{"formula": "GeP", "sg": "I4mm, No. 107", "case": "in the unit cell of SnP", "xc": "LDA", "electronic density of states near the Fermi level (within about 0.2 eV) [states/eV per atom]": 0.304, "average Fermi velocity [10⁵ m/s]": 11.31}
{"formula": "RuMoCN", "sg": "Amm2, No. 38", "xc": "BEEF-vdW", "remark": "doubtful: the average over energy may be far from the value at the Fermi level itself, and can even change the other way", "electronic density of states near the Fermi level (within about 0.2 eV) [states/eV per atom]": 0.490}
{"formula": "HfTaNb2N4", "sg": "P4mm, No. 99", "xc": "rVV10", "electronic density of states near the Fermi level (within about 0.2 eV) [states/eV per atom]": 0.424}
{"formula": "PbSc2RuO6", "sg": "R3", "case": "+2% biaxial strain in the (0001) plane, other dimensions held", "xc": "PBEsol", "electronic density of states near the Fermi level (within about 0.2 eV) [states/eV per atom]": 0.484, "spin polarisation in the vicinity of the Fermi level [%]": -99.48, "largest on-site spin moment [μB]": 1.177, "total energy per atom referenced to zero strain [meV atom⁻¹]": 11.27, "mean in-plane normal stress in the tension-positive convention [GPa]": 6.952}
{"formula": "LuPd2Ga2", "sg": "I4/mmm", "case": "on the lattice of LuPd2Si2", "xc": "OFR2", "electronic density of states near the Fermi level (within about 0.2 eV) [states/eV per atom]": 0.583}
{"formula": "Mo5NbRh2", "sg": "P-4m2", "xc": "r²SCAN", "electronic density of states near the Fermi level (within about 0.2 eV) [states/eV per atom]": 1.163}
{"formula": "Ta2BeNb3", "sg": "R-3m, No. 166", "xc": "LDA", "electronic density of states near the Fermi level (within about 0.2 eV) [states/eV per atom]": 0.939}
{"formula": "MgAgZn", "sg": "P-6m2", "xc": "r²SCAN", "electronic density of states near the Fermi level (within about 0.2 eV) [states/eV per atom]": 0.264, "average Fermi velocity [10⁵ m/s]": 11.06}
{"formula": "WRu2Zn", "sg": "Fm-3m, No. 225", "xc": "LDA", "electronic density of states near the Fermi level (within about 0.2 eV) [states/eV per atom]": 0.164, "average Fermi velocity [10⁵ m/s]": 5.065}
{"formula": "Pt2Te", "sg": "P6_3/mmc, No. 194", "case": "+3% uniaxial strain parallel to [1-100]", "xc": "BEEF-vdW", "electronic density of states near the Fermi level (within about 0.2 eV) [states/eV per atom]": 0.505}
{"formula": "Mo2TiS5Se", "sg": "Cm, No. 8", "xc": "rVV10", "electronic density of states near the Fermi level (within about 0.2 eV) [states/eV per atom]": 0.319, "Hill-averaged shear modulus GH [GPa]": 28.10, "E_Hill [GPa]": 70.34, "Poisson's ratio from the Hill-averaged bulk and shear moduli": 0.252}
{"formula": "ZrTe2", "sg": "R-3m, No. 166", "case": "(0001)-plane biaxial strain: +0.5%", "xc": "BEEF-vdW", "electronic density of states near the Fermi level (within about 0.2 eV) [states/eV per atom]": 0.289, "average Fermi velocity [10⁵ m/s]": 4.131, "total energy per atom referenced to zero strain [meV atom⁻¹]": 0.162, "mean in-plane normal stress in the tension-positive convention [GPa]": 0.295}
{"formula": "Ta3Se2", "sg": "I4/mmm, No. 139", "xc": "rVV10", "electronic density of states near the Fermi level (within about 0.2 eV) [states/eV per atom]": 0.485, "Hill-averaged shear modulus GH [GPa]": 36.19, "E_Hill [GPa]": 93.22, "C11 [GPa]": 252.4, "C12 [GPa]": 91.29, "C13 [GPa]": 22.95}
{"formula": "InBSb2", "sg": "P-4m2", "case": "+2% uniaxial strain along [100]", "xc": "AM05", "electronic density of states near the Fermi level (within about 0.2 eV) [states/eV per atom]": 0.129}
{"formula": "CaPdCuGa2", "sg": "I-4m2", "xc": "r²SCAN-L", "electronic density of states near the Fermi level (within about 0.2 eV) [states/eV per atom]": 0.443}
{"formula": "Sc2Hf3N4", "sg": "P-3m1, No. 164", "xc": "optB88-vdW", "electronic density of states near the Fermi level (within about 0.2 eV) [states/eV per atom]": 0.315}